Calculated properties

bilayer of MoSSe (S-Mo-Se from the bottom) on WSe2 midway between AbA BaB and AbA CbC stacking, stacking listed bottom to top, anions in uppercase, layers strained to a common in-plane lattice constant
functional: optB86b-vdW
remark: not checked against measurements; sensitive to the choice of valence shells
energy relative to AbA BaB stacking: 22.06 meV per unit cell
interlayer spacing between the facing atomic planes: 3.228 Å

a bilayer of H-WSTe (Te-W-S from the bottom) on MoSe2 with its upper layer shifted 1/6 of the cell's long diagonal from AbA AcA stacking, sites lettered from the bottom, anions in capitals, strained to a common lattice, AbA BaB is at 1/3
functional: r²SCAN+rVV10
remark: not checked against measurements
energy relative to AbA BaB stacking: 50.02 meV per unit cell
interlayer spacing between the facing atomic planes: 3.772 Å
electrostatic potential step (vacuum above minus below): -1354.6 mV

bilayer of WSSe (S-W-Se from the bottom) on WSSe (Se-W-S from the bottom) in AbA CbC stacking, stacking listed bottom to top, anions in uppercase
functional: rev-vdW-DF2
remark: not checked against measurements; sensitive to the choice of valence shells
energy relative to AbA BaB stacking: 12.40 meV per unit cell
interlayer spacing between the facing atomic planes: 3.056 Å

a bilayer of WSSe (S-W-Se from the bottom) on MoSSe (S-Mo-Se from the bottom) in AbA AcA stacking, sites lettered from the bottom, anions in capitals, strained to a common lattice
functional: rev-vdW-DF2
remark: not checked against measurements; sensitive to the choice of valence shells
energy relative to AbA BaB stacking: 71.01 meV per unit cell
interlayer spacing between the facing atomic planes: 3.681 Å